gaseous SiEtCl3⁻, doublet, anion of: trichloro(ethyl)silane
functional: ωB97X-D3(BJ)
Hirshfeld charge on the Si atom: 0.16 e
Hirshfeld charge on the ethyl ligand: -0.22 e
least positive Hirshfeld charge on one Cl atom: -0.35 e
most positive Hirshfeld charge on one Cl atom: -0.24 e
Hirshfeld spin population on the Si atom: 0.55
Hirshfeld spin population on the ethyl ligand: 0.05